## Ti₂WAl₉ (#123), neutral W-on-Al antisite defect (W_{Al}) (site 3 of 4), 24-atom cell, from the pure elements
PBEsol results
E_form: 0.3 eV

## Ge2SnSiO8 (P1), neutral Si-on-Ge antisite (site 1 of 2), 36-atom cell, from the pure elements
PBEsol results
remark: doubtful
E_form: -3.5 eV

## P₂O₅ (#43), neutral O vacancy (V_{O}) (site 3 of 3), 42-atom cell, P-rich
PBE results
E_form: 1.4 eV

## MgZnO2 (P4/mmm), neutral F interstitial, 32-atom cell, from the pure elements
WC results
remark: doubtful: it includes the strain energy of another functional's geometry
E_form: 2.0 eV

## c-BP, neutral P-on-B antisite defect (P_{B}), 32-atom cell, B-rich
PBE+D3(BJ) results
remark: doubtful: it includes the strain energy of another functional's geometry
E_form: 4.4 eV

## MgB₂TiO₆ (#148), neutral B vacancy (V_{B}), 40-atom cell, from the pure elements
SCAN results
remark: doubtful: it includes the strain energy of another functional's geometry
E_form: 10.6 eV

## Fe₃Ag (#221), neutral Fe-on-Ag antisite defect (Fe_{Ag}), 32-atom cell, Fe-rich
PBEsol results
E_form: 0.8 eV

## Sn₂GeSi (#156), neutral Sn-on-Ge antisite defect (Sn_{Ge}) (next to 1 Ge and 3 Sn), 32-atom cell, from the pure elements
LDA results
remark: doubtful: it includes the strain energy of another functional's geometry
E_form: 0.1 eV

## Bi₂Sb₂Se₃Te₃ (#8), neutral O interstitial (Oᵢ), 30-atom cell, from the pure elements
PBE+D3(BJ) results
E_form: -0.6 eV

## HfZr₂TiN₄ (#10), neutral N vacancy (V_{N}) (next to 1 Hf, 2 Ti and 3 Zr), 32-atom cell, from the pure elements
PET-MAD-S 1.6 (machine-learned potential) results
E_form: 3.0 eV

## BaSrMgWO₆ (#216), neutral Sr vacancy (V_{Sr}), 40-atom cell, from the pure elements
PBE results
E_form: 8.2 eV

## Mg3MnTe4 (P-4m2), neutral Mn interstitial, 32-atom cell, from the pure elements
MACE-MPA-0 (machine-learned potential) results
E_form: 2.2 eV